DFT results

formula  symmetry  case  functional  remark  ΔE_sub [eV]
Sn3CuO4  -  oxygen-site fluorine (F_O) (next to 4 Sn) in a sheet, 1 in every 16 substituted  DFT-PBEsol  -  -0.95
PtSi3As2  P1  Ge substituting for Si (site 1 of 6), 1 in 18  DFT (LDA)  doubtful: it includes the strain energy of another functional's geometry  0.25
Ru6CoAg  P4/mmm  silver-site cadmium (Cd_Ag), 1 in every 4 substituted  r2SCAN+SOC  -  -0.22
L12 Ni3Ge  -  germanium-site cobalt (Co_Ge), 1 in every 8 substituted  DFT-r2SCAN  -  1.52
Sn3Ge2Si7  P3m1  silicon-site phosphorus (P_Si) (site 7 of 7), 1 in every 21 substituted  r2SCAN+SOC  doubtful: it includes the strain energy of another functional's geometry  0.07
Pt3Ag5  R-3m  Au substituting for Ag (site 1 of 3), 1 in 20  DFT-r2SCAN  -  0.00
LaRh2B2N  I4/mmm  Cl substituting for N, 1 in 5  DFT-r2SCAN  -  1.79
NbSe2  P6_3/mmc  selenium-site germanium (Ge_Se) (site 2 of 2), 1 in every 32 substituted  DFT (LDA)  doubtful: it includes the strain energy of another functional's geometry  2.09
Heusler TiCo2Al  -  titanium-site tungsten (W_Ti), 1 in every 8 substituted  DFT-PBEsol  -  1.59
cubic perovskite BaMoO3  -  barium-site cesium (Cs_Ba), 1 in every 8 substituted  r2SCAN+SOC  doubtful  2.98
Ba2CoAgN  P4/mmm  cobalt-site zinc (Zn_Co), 1 in every 6 substituted  DFT-HSE06  doubtful: it includes the strain energy of another functional's geometry  0.30
Si4C  Imm2  silicon-site gallium (Ga_Si) (site 2 of 5), 1 in every 40 substituted  DFT (LDA)  doubtful: it includes the strain energy of another functional's geometry  0.59
stannite Cu2ZnGeSe4  I-42m  germanium-site antimony (Sb_Ge), 1 in every 4 substituted  DFT-PBEsol  -  0.94
Sn3Si5Ge8  R3m  germanium-site antimony (Sb_Ge) (site 5 of 8), 1 in every 24 substituted  DFT (LDA)  doubtful: it includes the strain energy of another functional's geometry  0.72
YAuO2  P63/mmc  La substituting for Y, 1 in 8  PET-MAD-S 1.6 (machine-learned potential)  -  0.60
wurtzite AlN  P63mc  Sb substituting for Al, 1 in 36  DFT-HSE06  -  7.26
Hf2Mn3Ga  P6_3/mmc  gallium-site aluminum (Al_Ga), 1 in every 6 substituted  r2SCAN+SOC  doubtful: it includes the strain energy of another functional's geometry  0.05
La4GePTe2  P2/m  phosphorus-site selenium (Se_P), 1 in every 4 substituted  DFT-PBEsol  -  -0.95
Hf2NbCN2  I4mm  hafnium-site zirconium (Zr_Hf) (next to 4 C and 2 N), 1 in every 10 substituted  TM  doubtful: it includes the strain energy of another functional's geometry  0.20
IrNi3Si2  Pmc21  Cu substituting for Ni (next to 8 Ni and 5 Si), 1 in 12  DFT-HSE06  -  0.63
Ruddlesden-Popper Ba2SnO4  I4/mmm  Rb substituting for Ba, 1 in 10  DFT-PBEsol  -  4.38
CuInTe2  I-42d  Sr substituting for In, 1 in 8  r2SCAN+SOC  doubtful  -1.41
Sr2IrZn  R3m  strontium-site lanthanum (La_Sr) (site 1 of 2), 1 in every 14 substituted  DFT-PBEsol  -  -0.37
IrNiSi  F-43m  Sb substituting for Si, 1 in 8  PET-OMat-S (machine-learned potential)  -  2.22